Simulation summary

Crystal, System, Theory, Remark, Thermochemical onset at 0 K [eV]
the gas-phase ion-pair formation e⁻ + TaCl3(OiPr)2 → TaCl3(OiPr)⁻ + OiPr⁺ (rearranged) + e⁻, -, PBE0-D3(BJ)//ωB97X-D3(BJ), not checked against measurements, 8.51
the gas-phase dissociative ionization e⁻ + SeCl(NiPr2) → SeCl + NiPr2⁺ (rearranged) + 2 e⁻, -, ωB97M-V//ωB97X-D3(BJ), not checked against measurements, 6.88
gas-phase dissociative electron attachment e⁻ + Si(nBu)F3 → Si(nBu)F2 + F⁻, -, CCSD(T)//ωB97X-D3(BJ), not checked against measurements, 3.78
gas-phase dissociative electron attachment e⁻ + TiCl3(NMe2) → TiCl2(NMe2)⁻ + Cl, -, CCSD(T)//ωB97X-D3(BJ), not checked against measurements; some of this molecule's thresholds have a large triples correction, 3.23
gas-phase dissociative electron attachment e⁻ + TeCl(OtBu) → Te(OtBu) + Cl⁻, -, CCSD(T)//ωB97X-D3(BJ), not checked against measurements, -0.80
the gas-phase dissociative electron attachment e⁻ + NiH(iPr-amd) → NiH + iPr-amd⁻, "iPr-amd: N,N'-diisopropylacetamidinato", ωB97M-V//ωB97X-D3(BJ), not checked against measurements, 1.06
gas-phase dissociative ionization e⁻ + PdCl2(cod) → PdCl2 + cod⁺ + 2 e⁻, "cod: 1,5-cyclooctadiene", PBE0-D3(BJ)//ωB97X-D3(BJ), not checked against measurements, 11.03
the gas-phase dissociative ionization e⁻ + AsMe2(NHtBu) → AsMe(NHtBu)⁺ + CH3 + 2 e⁻, -, B2GP-PLYP-D3(BJ)//ωB97X-D3(BJ), not checked against measurements, 8.77
gas-phase dissociative ionization e⁻ + Co(CO)(NO)(NMe3) → Co(CO)(NMe3) + NO⁺ + 2 e⁻, -, B2GP-PLYP-D3(BJ)//ωB97X-D3(BJ), not checked against measurements; spin-contaminated; an electronic state is unsure, 10.86
gas-phase ion-pair formation e⁻ + PtCl2(tmeda) → PtCl2⁻ + tmeda⁺ + e⁻, tmeda: tetramethylethylenediamine, PBE0-D3(BJ)//ωB97X-D3(BJ), not checked against measurements, 6.62
gas-phase dissociative electron attachment e⁻ + Zr(vinyl)(NMe2)3 → Zr(NMe2)3⁻ + C2H3, -, PBE0-D3(BJ)//ωB97X-D3(BJ), not checked against measurements, 3.38
gas-phase DEA channel BF3(thf) + e⁻ → BF2(thf)⁻ (weakly bound fragment complex) + F, thf: tetrahydrofuran, CCSD(T)//ωB97X-D3(BJ), not checked against measurements, 6.55
the gas-phase ion-pair formation e⁻ + BCpMe2 → BMe2⁺ + Cp⁻ + e⁻, -, ωB97M-V//ωB97X-D3(BJ), not checked against measurements, 7.77
gas-phase dissociative ionization e⁻ + Sn(OMe)4 → Sn(OMe)3 + OCH3⁺ (rearranged) + 2 e⁻, -, CCSD(T)//ωB97X-D3(BJ), not checked against measurements, 10.41
gas-phase ion-pair formation e⁻ + Co(CO)2(NO)(NCMe) → Co(CO)(NO)(NCMe)⁻ (rearranged) + CO⁺ + e⁻, NCMe: acetonitrile, B2GP-PLYP-D3(BJ)//ωB97X-D3(BJ), not checked against measurements; the double hybrid and the other functionals disagree, 15.32
gas-phase dissociative electron attachment e⁻ + Sc(NH2)(OEt)2 → Sc(NH2)(OEt) + OEt⁻, -, r2SCAN-D4//ωB97X-D3(BJ), not checked against measurements, 3.31
the gas-phase dissociative ionization e⁻ + Mn(CF3)(CO)5 → Mn(CF3)(CO)4 + CO⁺ + 2 e⁻, -, PBE0-D3(BJ)//ωB97X-D3(BJ), not checked against measurements, 15.55
the gas-phase dissociative electron attachment e⁻ + AsH(OiPr)2 → AsH(OiPr) + OiPr⁻, -, ωB97M-V//ωB97X-D3(BJ), not checked against measurements, 1.41
gas-phase ion-pair formation e⁻ + MnCp(CO)(SMe2) → MnCp(SMe2)⁻ (as loosely held pieces) + CO⁺ + e⁻, -, ωB97M-V//ωB97X-D3(BJ), not checked against measurements, 14.54
gas-phase dissociative ionization e⁻ + VCp(OH) → V(OH)⁺ + Cp + 2 e⁻, -, r2SCAN-D4//ωB97X-D3(BJ), not checked against measurements, 11.40
gas-phase dissociative electron attachment e⁻ + Nb(SiMe3)F4 → NbF4⁻ + SiMe3, -, ωB97M-V//ωB97X-D3(BJ), not checked against measurements, 0.38
the gas-phase dissociative ionization e⁻ + SiH(NMe2)3 → SiH(NMe2)2⁺ + NMe2 + 2 e⁻, -, CCSD(T)//ωB97X-D3(BJ), not checked against measurements, 9.57
the gas-phase dissociative ionization e⁻ + NbCl5(NCMe) → NbCl4(NCMe) + Cl⁺ + 2 e⁻, NCMe: acetonitrile, ωB97M-V//ωB97X-D3(BJ), not checked against measurements, 15.67
gas-phase dissociative ionization e⁻ + Hf(NMe2)3(OMe) → Hf(NMe2)2(OMe) + NMe2⁺ (rearranged) + 2 e⁻, -, r2SCAN-D4//ωB97X-D3(BJ), not checked against measurements, 9.80